DFT results

HSE predicts that Ba2 Hf1 O4 (I4/mmm) has a computed band gap of 4.85 eV.
r²SCAN+rVV10 predicts that KLaS2 (0001) [R-3m] on a MoSe2 (0001) [P6_3/mmc] substrate has a work of separation of 0.211 J m-2, a minimum atom–atom distance between film and substrate of 3.29 Å and an interfacial dipole shift of -1.38 eV.
r²SCAN+rVV10 with HSE06 band edges predicts that P63mc ZnO(10-10) on Immm Na2PtO2(011) has a band offset VBM(ZnO) − VBM(Na2PtO2) of -0.882 eV and a band offset CBM(ZnO) − CBM(Na2PtO2) of -1.55 eV.
r²SCAN+rVV10 with HSE06 band edges predicts that AgCl (100) [Fm-3m] deposited on BN (100) [F-43m] has a band offset VBM(AgCl) − VBM(BN) of -0.642 eV and a band offset CBM(AgCl) − CBM(BN) of -4.07 eV.
an estimate of the branch point (r²SCAN+rVV10) gives Cd4Te3Se (Pmm2) an EBP − E_VBM of 0.91 eV.
r²SCAN+rVV10 gives BAs (110) [F-43m] on a ZnSiN2 (010) [Pna2_1] substrate a work of separation of 1.78 J m-2, a minimum atom–atom distance between film and substrate of 1.42 Å and an interfacial dipole shift of 0.776 eV.
r²SCAN+rVV10 predicts that P-3m1 La2O3(0001) on Fm-3m PbTe(111), fit 3 has a work of separation of 0.336 J m-2, a minimum atom–atom distance between film and substrate of 2.49 Å and an interfacial dipole shift of -0.609 eV.
r²SCAN+rVV10 predicts that Bi4Se3 (0001) [R-3m] on a XeF3 (10-1) [P2_1/c] substrate (remark: this method failed a lab check: work of separation) has a work of separation of 1.03 J m-2.
r²SCAN+rVV10 with HSE06 band edges gives Im-3m Ta(100) on P4/nmm LaOCl(001), fit 2 (remark: this method failed a lab check: a barrier's change between two metals on one substrate) a Schottky barrier Φn of 0.971 eV and a Schottky barrier Φp of 4.63 eV.
r²SCAN+rVV10 gives YScO3 (001) [Pnma] on a Cu2GeSe3 (010) [Cc] substrate, fit 2 a work of separation of 1.26 J m-2, a minimum atom–atom distance between film and substrate of 1.83 Å and an interfacial dipole shift of -0.970 eV.
r²SCAN+rVV10 with HSE06 band edges predicts that Nb2O5 (100) (B-type pentoxide structure) with a Ni (001) overlayer has a Schottky barrier Φn of 0.446 eV.
r²SCAN+rVV10 gives Na (100) [Im-3m] on a Ti6Ge5 (010) [Ibam] substrate a work of separation of 1.03 J m-2, a minimum atom–atom distance between film and substrate of 2.79 Å and a ΔΦ (Na relative to Ti6Ge5) of -2.13 eV.